Crystal  Space group  Case  Functional  Remark  Result
SrScAgSe3  Cmcm, #63  -  GGA-PBEsol  doubtful  mean clamped-ion dielectric constant 9.124; n_avg (long-wavelength limit, mean over directions) 3.021
CdAgPO4  I-4, #82  -  GGA-PBEsol  -  static dielectric constant κ 8.1
Ga3NO3  R-3m, #166  -  HSE  -  calculated band gap 3.45 eV
MgSnO3  P21/m, #11  under biaxial strain of +3% in the (001) plane  optB88-vdW  -  energy difference ΔE with respect to the unstrained lattice 9.336 meV/atom; mean biaxial stress (tension positive) 3.668 GPa